Calculated properties

PrSe3Yb in Cmcm, (0 1 1) surface, terminated by Se over Se, Se and Pr2Yb2 by r2SCAN+rVV10 => tensile surface stress averaged over directions 1.1 N/m
Y5Pd4Si6 in Immm, (001) surface, ending in Y over 2 Pd by r2SCAN => tensile surface stress averaged over directions 2.4 N/m
As<sub>4</sub>Eu<sub>3</sub>Pd<sub>4</sub> (0 0 1) surface in Pmmm, a half layer of Eu termination above As by r2SCAN => tensile surface stress averaged over directions 0.1 N/m
Sb<sub>2</sub>Zn<sub>3</sub> (0 0 1) surface in C2/m, Zn termination above Sb by r2SCAN+rVV10 => tensile surface stress averaged over directions 0.8 N/m